DFT results

Calculations on a sulfur atom occupying a selenium lattice site (SSe) (site 3 of 3) in Cd2SeTe (P3m1) (1 out of 9) with SevenNet-0 (machine-learned potential) yield an energy of substitution of 0.1 eV.
With PBEsol, we obtain for an arsenic atom occupying a tin lattice site (AsSn) in L12 lanthanum tristannide (1 out of 24) an energy of substitution of 0.0 eV.
With PBEsol, we obtain for P substituting for C in LiC (Immm) (1 in 16) an energy of substitution of 1.3 eV.
Calculations on Br substituting for S (next to 2 Mo and 1 Sn) in SnMoS4 (Pmmn) (1 in 16) with PBE+D3(BJ) yield an energy of substitution of -0.3 eV.
With PBE, we obtain for an aluminum atom occupying a germanium lattice site (AlGe) in Hf3Ge2 (P4/mbm) (1 out of 12) (remark: doubtful: it includes the strain energy of another functional's geometry) an energy of substitution of 0.8 eV.
Calculations on a niobium atom occupying a tantalum lattice site (NbTa) in C15 TaCo2 (1 out of 8) with LDA (remark: doubtful: it includes the strain energy of another functional's geometry) yield an energy of substitution of 0.2 eV.
Calculations on a tin atom occupying a phosphorus lattice site (SnP) in niobium monophosphide (NbP) (I41md) (1 out of 18) with SevenNet-0 (machine-learned potential) yield an energy of substitution of 2.5 eV.
With PET-OMAD-S (machine-learned potential), we obtain for a bismuth atom occupying a tellurium lattice site (BiTe) in PbSnSeTe (R3m) (1 out of 7) an energy of substitution of 1.1 eV.
With r2SCAN, we obtain for an iron atom occupying a nickel lattice site (FeNi) in CaF2-type nickel disilicide (1 out of 8) (remark: doubtful: it includes the strain energy of another functional's geometry) an energy of substitution of -0.4 eV.
With PBEsol+D3, we obtain for an indium atom occupying a silicon lattice site (InSi) in 3C-carborundum (1 out of 27) (remark: doubtful: it includes the strain energy of another functional's geometry) an energy of substitution of 4.4 eV.
Calculations on a hafnium atom occupying a zirconium lattice site (HfZr) in ZrMo2 (I41/amd) (-0.8% (001) epitaxial strain, dopant fraction 1/8) with rev-vdW-DF2 (remark: doubtful: it includes the strain energy of another functional's geometry) yield an energy of substitution of -0.1 eV.
With PET-OMat-S (machine-learned potential), we obtain for a phosphorus atom occupying a selenium lattice site (PSe) (4-fold site) in Ti3Se4 (P63/m) (1 out of 16) an energy of substitution of 0.9 eV.
Calculations on a germanium atom occupying an arsenic lattice site (GeAs) (site 1 of 2) in Ga5PAs4 (Cm) (1 out of 12) with WC (remark: doubtful: it includes the strain energy of another functional's geometry) yield an energy of substitution of 1.1 eV.
Calculations on Br substituting for S (next to 3 Sn) in Sn2PtS4Se2 (P-3m1) (1 in 16) with r2SCAN+rVV10 (remark: doubtful: it includes the strain energy of another functional's geometry) yield an energy of substitution of 0.1 eV.
With optB88-vdW, we obtain for a sulfur atom occupying a nitrogen lattice site (SN) (site 2 of 8) in GeSi2N4 (Pm) (1 out of 16) (remark: doubtful: it includes the strain energy of another functional's geometry) an energy of substitution of 3.3 eV.
Calculations on a zinc atom occupying a cadmium lattice site (ZnCd) in sphalerite-type cadmium(II) telluride (1 out of 16) with PET-MAD-S 1.6 (machine-learned potential) yield an energy of substitution of 0.0 eV.
With optB88-vdW, we obtain for a gallium atom occupying a palladium lattice site (GaPd) in Li2CdPd (Fm-3m) (1 out of 8) (remark: doubtful: it includes the strain energy of another functional's geometry) an energy of substitution of 0.5 eV.
With MACE-MPA-0 (machine-learned potential), we obtain for a sulfur atom occupying a nitrogen lattice site (SN) (next to 3 In and 3 Sc) in Sc2In2GaN5 (R3m) (1 out of 20) an energy of substitution of 1.4 eV.
Calculations on a bismuth atom occupying a tin lattice site (BiSn) in cassiterite (tin(IV) oxide) (+3% (001) epitaxial strain, dopant fraction 1/8) with r2SCAN (remark: doubtful: it includes the strain energy of another functional's geometry) yield an energy of substitution of 3.1 eV.
With PBE, we obtain for Si substituting for Ga (site 2 of 2) in ScGa2AlO6 (R3) (1 in 8) an energy of substitution of 0.3 eV.
With PBE, we obtain for an aluminum atom occupying a germanium lattice site (AlGe) in GeSi2O6 (C2) (1 out of 4) an energy of substitution of -1.3 eV.
With PBE+D3, we obtain for a sulfur atom occupying a chlorine lattice site (SCl) in rock-salt lithium chloride (Fm-3m) (1 out of 27) (remark: doubtful: it includes the strain energy of another functional's geometry) an energy of substitution of 3.5 eV.
Calculations on Sb substituting for Te (site 2 of 2) in InGa3Te2S2 (P3m1) (1 in 8) with revPBE+D3(BJ) (remark: doubtful: it includes the strain energy of another functional's geometry) yield an energy of substitution of 1.3 eV.
With PBEsol, we obtain for a copper atom occupying a germanium lattice site (CuGe) (site 4 of 6) in Ge6STe5 (P1) (1 out of 12) an energy of substitution of 0.5 eV.